Calculated properties

At the unimolecular rate theory on CCSD(T)//PBE0-D3(BJ) level, gaseous NiO (10 Pa partial pressure, N₂ buffer gas at 100 Pa) (remark: the same calculation in ωB97M-V missed its lab check on main-group rates; a large T1 diagnostic; the program warned about an electronic state; a ground state's spin is unsure) shows a decadic logarithm of the maximum total rate coefficient for single-step unimolecular decomposition in s⁻¹ at 100 °C of -46.8, a decadic logarithm of the maximum total rate coefficient for single-step unimolecular decomposition in s⁻¹ at 200 °C of -35.5, a decadic logarithm of the maximum total rate coefficient for single-step unimolecular decomposition in s⁻¹ at 300 °C of -28.1 and a decadic logarithm of the maximum total rate coefficient for single-step unimolecular decomposition in s⁻¹ at 400 °C of -22.9.